DFT results

[r2SCAN meta-GGA] VMn₄Ru (C2): 3d-projected local density of states at the Fermi level per eV per vanadium atom = 1.22, 3d-projected local density of states at the Fermi level per eV per manganese atom = 0.63, 4d-projected local density of states at the Fermi level per eV per ruthenium atom = 1.03
[r2SCAN meta-GGA] Mn₂CoZnN (P4/mmm): 3d-projected local density of states at the Fermi level per eV per manganese atom = 0.34, 3d-projected local density of states at the Fermi level per eV per cobalt atom = 0.59, 3d-projected local density of states at the Fermi level per eV per zinc atom = 0.011, 2p-projected local density of states at the Fermi level per eV per nitrogen atom = 0.12
[r2SCAN meta-GGA] YFeCoB₂ (I4̄m2): 4d-projected local density of states at the Fermi level per eV per yttrium atom = 0.19, 3d-projected local density of states at the Fermi level per eV per iron atom = 0.44, 3d-projected local density of states at the Fermi level per eV per cobalt atom = 0.27, 2p-projected local density of states at the Fermi level per eV per boron atom = 0.083
[r2SCAN meta-GGA] Rb₂AgCl₂F₂ (I4/mmm): 4d-projected local density of states at the Fermi level per eV per silver atom = 0.42, 3p-projected local density of states at the Fermi level per eV per chlorine atom = 0.10, 2p-projected local density of states at the Fermi level per eV per fluorine atom = 0.11
[r2SCAN meta-GGA] Sc₂AgAu₂ (P4/mbm): 3d-projected local density of states at the Fermi level per eV per scandium atom = 0.85, 4d-projected local density of states at the Fermi level per eV per silver atom = 0.040, 5d-projected local density of states at the Fermi level per eV per gold atom = 0.056
[r2SCAN meta-GGA] Cr₄Mn₂Ga₃N₃ (C2/c): 3d-projected local density of states at the Fermi level per eV per chromium atom = 0.39, 3d-projected local density of states at the Fermi level per eV per manganese atom = 0.21, 4s-projected local density of states at the Fermi level per eV per gallium atom = 0.026, 4p-projected local density of states at the Fermi level per eV per gallium atom = 0.19, 2p-projected local density of states at the Fermi level per eV per nitrogen atom = 0.054
[r2SCAN meta-GGA] La2Pd2Si3 (Cmcm): 5d-projected local density of states at the Fermi level per eV per lanthanum atom = 0.56, 4f-projected local density of states at the Fermi level per eV per lanthanum atom = 0.059, 4d-projected local density of states at the Fermi level per eV per palladium atom = 0.27, 3p-projected local density of states at the Fermi level per eV per silicon atom = 0.32
[r2SCAN meta-GGA] EuAg3P2S8 (C2/c): 4d-projected local density of states at the Fermi level per eV per silver atom = 0.29, 5d-projected local density of states at the Fermi level per eV per europium atom = 0.076, 4f-projected local density of states at the Fermi level per eV per europium atom = 3.23, 3p-projected local density of states at the Fermi level per eV per phosphorus atom = 0.016, 3p-projected local density of states at the Fermi level per eV per sulfur atom = 0.40
[r2SCAN meta-GGA] Mg₇Cu₂Ga₂ (C2/m): 3d-projected local density of states at the Fermi level per eV per copper atom = 0.067, 4s-projected local density of states at the Fermi level per eV per gallium atom = 0.088, 4p-projected local density of states at the Fermi level per eV per gallium atom = 0.45
[r2SCAN meta-GGA] MnIr₆Ga₅ (Immm): 3d-projected local density of states at the Fermi level per eV per manganese atom = 0.15, 5d-projected local density of states at the Fermi level per eV per iridium atom = 0.22, 4s-projected local density of states at the Fermi level per eV per gallium atom = 0.009, 4p-projected local density of states at the Fermi level per eV per gallium atom = 0.052
[r2SCAN meta-GGA] Y₂NbPt₃Si₄ (P4̄m2): 4d-projected local density of states at the Fermi level per eV per yttrium atom = 0.35, 4d-projected local density of states at the Fermi level per eV per niobium atom = 1.16, 5d-projected local density of states at the Fermi level per eV per platinum atom = 0.18, 3p-projected local density of states at the Fermi level per eV per silicon atom = 0.16
[r2SCAN meta-GGA] Mg₂Pt₅Si (Pbam): 5d-projected local density of states at the Fermi level per eV per platinum atom = 0.10, 3p-projected local density of states at the Fermi level per eV per silicon atom = 0.15